Formula, Symmetry, System, Functional, Remark, Result, observed
NbAlCl8, #12, -, "the study of doping limits (r2SCAN+rVV10, against HSE06's band edges)", -, n-type pinning energy below the CBM -0.73 eV, -
SnMgSb2, #122, -, r2SCAN+rVV10, -, V/N 34 Å³/atom, -
Al3BO6, Pnma, -, HSE06, -, calculated direct band gap 7.73 eV, -
La24OTe45I, #8, (0 0 1) facet, r2SCAN, -, "r2SCAN E_ads(NH3, molecular) -1.09 eV", -
palladium phosphide sulfide, #60, -, DD-RSH-CAM with spin-orbit coupling, -, calculated excess of the smallest direct bandgap over the fundamental bandgap at the DD-RSH-CAM level 0.14 eV, -
alpha-ThSi2-type lanthanum disilicide, #141, temperature: 1200, "PET-MAD corrected by r2SCAN, by classical dynamics at 300 K", -, "linear CTE at 300 K (MD, DFT-corrected potential) 14.3 ×10⁻⁶ K⁻¹", -
Zr3O8Te, #2, -, r2SCAN, -, net spin moment 0.0 μB/atom, -
MoAs2S, #2, "(0 0 1) facet, slab: large", r2SCAN, relaxed again to a volume 9% larger than its try's, r²SCAN ΔE_ads(H) 0.18 eV; r²SCAN adsorption energy of OH 0.47 eV; E_ads(H) − E_ads(OH) (r²SCAN) -0.28 eV, -
SnK4Se4, #62, (0 0 1) facet, r2SCAN, perhaps lowered by a distortion, γ_surf 0.2 J/m^2, -
W9TeO30, #11, -, HSE06, -, calculated band gap Eg 2.2 eV, -
CoZnP2S6, #4, (1 0 0) facet, r2SCAN+rVV10, -, γ_surf 0.4 J/m^2, -
B4As3S4, #147, substitutional germanium on the arsenic site (Ge_As), "r2SCAN+rVV10, against HSE06's band edges", -, donor ionization energy ΔED from the conduction band edge 1.88 eV; defect acceptor level above the valence band edge 0.89 eV; energy separation between the deepest defect level and the nearest band edge 0.89 eV, -
In2NaKF6, #7, -, r2SCAN+rVV10, -, net spin moment 0.0 μB/atom, -
GdO, P3m1, (0001) surface, r2SCAN+rVV10, -, γ_surf 0.9 J/m^2, -
Ti16Hf8LiC16S12, #160, -, r2SCAN, -, formation enthalpy -1.3 eV/atom, -
Mg3BeAl4Si4C9, Cmcm, -, LDA, -, shear modulus 128 GPa; tensile modulus 308 GPa, -
CuLaBaS3, #62, non-spin-polarized, r2SCAN, -, calculated density 5.07 g/cc; cohesive energy 5.12 eV/atom, -
WTi4C4N, #12, -, r2SCAN, -, shear modulus 215 GPa; tensile modulus 520 GPa, -
Sn8NiSr7O24, #6, -, r2SCANh, the magnetic order is undecided, net spin moment 0.1 μB/atom, -
CuBe4AlO6, P63/mmc, -, r2SCAN+U, -, calculated density 3.95 g/cc; energy above the convex hull of competing phases 9 meV atom⁻¹, -
Cs2RbLuH6, Amm2, -, r2SCAN, -, calculated density 4.15 g/cc; energy above the convex hull of competing phases 107 meV atom⁻¹; cohesive energy 2.37 eV/atom, -
Al3Y4Sr4Ba4SiO17N2F, #1, -, r2SCAN, -, net spin moment 0.0 μB/atom, -
Al2Ca3As4, #15, -, r2SCAN+rVV10, -, calculated density 3.66 g/cc; energy above the convex hull of competing phases -23 meV atom⁻¹; cohesive energy 4.08 eV/atom, "density 3.71 g/cm³ (X-ray density, X-ray diffraction)"
CsPt3In5Ga, Pmmn, -, r2SCAN+rVV10, -, net spin moment 0.0 μB/atom, -